Computed values

tetragonal ordered Mg0.5Cd0.5PtIn (space group No. 115)
functional: DFT-PBEsol
ΔHf: -0.46 eV per atom

AgSn2 (space group Fm-3m), on the lattice of CuSn2
functional: DFT-PBEsol
lowest Γ-point phonon frequency excluding acoustic modes (imaginary reported as negative): 133.3 1/cm

CdZn3Se2STe (space group Cm)
functional: Stillinger-Weber (force field)
K0: 69 GPa

orthorhombic ScGa2N3 (space group No. 44)
functional: vdW-DF-C09
ΔHf: -1.18 eV per atom

hexagonal KLuO2 (space group No. 194)
functional: DFT-PBEsol
polycrystalline shear modulus in the Voigt-Reuss-Hill approximation: 56.48 GPa
Hill-averaged Young's modulus: 140.9 GPa
single-crystal elastic constant C11: 211.8 GPa
single-crystal elastic constant C12: 57.29 GPa
single-crystal elastic constant C13: 35.39 GPa

tetragonal Ti2TaPb (space group No. 123)
functional: PET-OMAD-S (machine-learned potential)
remark: without LO-TO splitting
maximum zone-center phonon frequency (no LO-TO splitting): 226 1/cm

orthorhombic Zn3Se2Te (space group No. 44)
functional: Stillinger-Weber (force field)
remark: without LO-TO splitting
maximum zone-center phonon frequency (no LO-TO splitting): 324 1/cm

rhombohedral ordered In0.5GaAl0.5O3 (space group No. 148)
functional: DFT-PBEsol
lowest Γ-point phonon frequency excluding acoustic modes (imaginary reported as negative): 112.9 1/cm

tetragonal ordered Cd0.6Hg0.4Te (space group No. 119)
functional: DFT-PBEsol
ΔHf: -0.28 eV per atom

cubic Na3TeF (space group No. 221), +1.2% [111] uniaxial strain
functional: r2SCAN+D4
volume: 20.3 Å^3/atom

cubic VIr3 (space group No. 221), -1.5% [001] uniaxial strain
functional: PBEsol+DMFT
maximum PM-phase persistent d-shell moment: 0.158 μ_B
maximum equal-time d-shell moment: 1.814 μ_B
quasiparticle mass renormalization: 1.094

monoclinic Sn2CdO2Cl2 (space group No. 12)
functional: BEEF-vdW
volume: 24.0 Å^3/atom

tetragonal MgTiZn (space group No. 129)
functional: MACE-MPA-0 (machine-learned potential)
remark: doubtful: it relaxed to a cell whose proportions differ from the given one's by over 8%
lowest Γ-point phonon frequency excluding acoustic modes (imaginary reported as negative): 94.34 1/cm

tetragonal Au3SbSe4 (space group No. 121)
functional: MS-PBEl
DOS within ~0.2 eV of EF: 0.425 states/eV per atom

cubic V3Mo5 (space group No. 229)
functional: DFT (r2SCAN)
volume: 14.7 Å^3/atom

rhombohedral ordered SbIn0.5Ga0.5S3 (space group No. 146)
functional: DFT (LDA)
CBM effective mass: 1.07 mₑ

Al3GaO4 (space group P1), -2.4% uniaxial strain along [001]
functional: HSE12
calculated smallest valence-to-conduction band gap at the same k-point: 4.061 eV

monoclinic ordered FeAl1.5Ga0.5 (space group No. 5)
functional: r2SCAN+rVV10
ΔHf: -0.13 eV per atom

Sr2NiSi3 (space group Pmm2)
functional: WC
ΔHf: -0.58 eV per atom

rhombohedral ZnGaAsS (space group No. 160)
functional: DFT (r2SCAN)
remark: doubtful
lattice contribution to the c-axis thermal conductivity at 300 K: 19.70 W/mK

tetragonal ZrNi6Al (space group No. 123), (110)-plane biaxial strain: -3%
functional: MACE-MPA-0 (machine-learned potential)
lowest Γ-point phonon frequency excluding acoustic modes (imaginary reported as negative): 124.3 1/cm

triclinic HgAsAlSeTe3 (space group No. 1)
functional: PET-OMAD-S (machine-learned potential)
K0: 23 GPa

tetragonal EuNiZnAl2 (space group No. 107)
functional: rVV10+U
net spin moment: 1.43 μB/atom

L12-ordered Ni3Co, (001)-plane biaxial strain: +2.4%
functional: DFT (LDA)
remark: without LO-TO splitting
maximum zone-center phonon frequency (no LO-TO splitting): 295 1/cm